1. La3NiZn (C2/m): r²SCAN permittivity at 633 nm (ε1) -6.2, permittivity at 633 nm (ε2) 25